DFT results

wurtzite InAs (space group P63mc) by HSE06 hybrid DFT -> harmonic average of the effective mass of holes over crystal directions 0.073 m0, G_Hill 29.49 GPa, VRH-averaged elastic modulus E 75.63 GPa, elastic modulus C11 100.6 GPa, elastic modulus C12 41.68 GPa, elastic modulus C13 30.26 GPa; vs experimental value: InAs (F-43m): shear modulus 28 GPa, Young's modulus 76 GPa (polycrystal); InAs (phase not stated): hole mass 0.4 m_e (4 K)
MgCd2SSe2 (space group Cmc21) by TASK -> harmonic average of the effective mass of holes over crystal directions 0.594 m0
NaSbS2 (space group C2/m) by DFT (PBEsol) (remark: doubtful) -> harmonic average of the effective mass of holes over crystal directions 0.727 m0
ordered Ga0.2Al0.8P0.2As0.8 (space group Cm) by rSCAN -> harmonic average of the effective mass of holes over crystal directions 0.257 m0